First-principles data

* Li₂Ta₄O₁₁ in R-3c, #167: HSE06, of the electrons alone, at long wavelengths refractive index anisotropy (Δn) 0.045, refraction index 2.083
* TlAg(SeO₄)₂ in C2/m, #12: HSE06, of the electrons alone, at long wavelengths refractive index anisotropy (Δn) 0.094, refraction index 1.790
* Ba3Dy4O9 in R32: r2SCAN0, of the electrons alone, at long wavelengths refractive index anisotropy (Δn) 0.021, refraction index 1.888
* K₂CdSiO₄ in Pca2₁, #29: r2SCAN, of the electrons alone, at long wavelengths refractive index anisotropy (Δn) 0.004, refraction index 1.676
* strontium nitride hydride (Sr₂NH) in R-3m, #166: r2SCANh, of the electrons alone, at long wavelengths refractive index anisotropy (Δn) 0.061, refraction index 2.176
* copper metavanadate (CuV₂O₆) in P-1, #2: HSE06, on the structure from r2SCAN+U, of the electrons alone, at long wavelengths refractive index anisotropy (Δn) 0.152, refraction index 2.125
* half-Heusler LiBeAs: r2SCANh, of the electrons alone, at long wavelengths refractive index anisotropy (Δn) 0.000, refraction index 2.799
* WSiO5 in C2/c: HSE06, of the electrons alone, at long wavelengths refractive index anisotropy (Δn) 0.327, refraction index 1.996
* Ba₂BiInSe₅ in Cmc2₁, #36: r2SCAN, of the electrons alone, at long wavelengths refractive index anisotropy (Δn) 0.257, refraction index 2.711
* calcium selenide (CaSe) in F-43m, #216: r2SCAN, of the electrons alone, at long wavelengths refractive index anisotropy (Δn) 0.000, refraction index 1.911; vs experimental value: CaSe (B1, Fm-3m): refractive index 2.274 (at 589 nm)
* ordered AgAlSe₀.₅S₁.₅ in C2, #5: B3LYP, of the electrons alone, at long wavelengths refractive index anisotropy (Δn) 0.074, refraction index 2.255
* Lu2O2(O2) in C2/m: r2SCAN, of the electrons alone, at long wavelengths refractive index anisotropy (Δn) 0.162, refraction index 1.993
* Ba₃La₄O₉ in R3, #146: PBE0, of the electrons alone, at long wavelengths refractive index anisotropy (Δn) 0.011, refraction index 1.925
* PrLuO₃ in Pnma, #62: r2SCANh, of the electrons alone, at long wavelengths refractive index anisotropy (Δn) 0.065, refraction index 2.029
* BaLu₂O₄ in Pnma, #62: r2SCAN, of the electrons alone, at long wavelengths refractive index anisotropy (Δn) 0.032, refraction index 2.023
* MgO in F-43m: r2SCAN, of the electrons alone, at long wavelengths refractive index anisotropy (Δn) 0.000, refraction index 1.687; vs experimental value: MgO (periclase, Fm-3m): refractive index 1.735 (at 589 nm)
* wurtzite-stannite copper cadmium germanium sulfide: r2SCANh, of the electrons alone, at long wavelengths refractive index anisotropy (Δn) 0.094, refraction index 2.609
* Zn₂Ti₃O₈ in P6₃mc, #186: r2SCANh, of the electrons alone, at long wavelengths refractive index anisotropy (Δn) 0.354, refraction index 2.204
* CaLaMgTaO6 in Pc: r2SCANh, of the electrons alone, at long wavelengths refractive index anisotropy (Δn) 0.025, refraction index 1.996
* La₂NiO₄ in Cmce, #64: HSE06, on the structure from r2SCAN+U, of the electrons alone, at long wavelengths refractive index anisotropy (Δn) 0.093, refraction index 2.146
* scheelite-type strontium molybdate: HSE06, of the electrons alone, at long wavelengths refractive index anisotropy (Δn) 0.001, refraction index 1.808; vs experimental value: refractive index 1.91 (at 589 nm)
* SrLu2O4 in Pnma: r2SCAN, of the electrons alone, at long wavelengths refractive index anisotropy (Δn) 0.054, refraction index 1.982
* Li₁₁TiSb₅ in Cm, #8: r2SCAN, of the electrons alone, at long wavelengths refractive index anisotropy (Δn) 0.214, refraction index 3.227
* Pb3SnTe4 in P4/mmm: r2SCAN, of the electrons alone, at long wavelengths refractive index anisotropy (Δn) 0.054, refraction index 5.314
* Cu2ZnSiTeS3 in P1: r2SCAN, of the electrons alone, at long wavelengths refractive index anisotropy (Δn) 0.064, refraction index 2.791
* chalcopyrite ZnSiAs2 in I-42d: r2SCAN, of the electrons alone, at long wavelengths refractive index anisotropy (Δn) 0.030, refraction index 3.314; vs experimental value: refractive index 3.19 (chalcopyrite, at 10600 nm)
* BaZnO2 in P3121: r2SCAN, of the electrons alone, at long wavelengths refractive index anisotropy (Δn) 0.012, refraction index 1.971
* PbNd₂Si₂Se₈ in Cc, #9: r2SCAN, of the electrons alone, at long wavelengths refractive index anisotropy (Δn) 0.077, refraction index 2.686
* ordered Ba₀.₈Sr₀.₂O in I4/m, #87: r2SCANh, of the electrons alone, at long wavelengths refractive index anisotropy (Δn) 0.004, refraction index 1.916
* calcite-type aluminum orthoborate in R-3c, #167: r2SCAN0, of the electrons alone, at long wavelengths refractive index anisotropy (Δn) 0.067, refraction index 1.705
* K₂MnBr₅ in I4mm, #107: HSE06, on the structure from r2SCAN+rVV10, of the electrons alone, at long wavelengths refractive index anisotropy (Δn) 0.337, refraction index 2.002
* BaLa₂ZnO₅ in I4/mcm, #140: r2SCAN, of the electrons alone, at long wavelengths refractive index anisotropy (Δn) 0.029, refraction index 2.110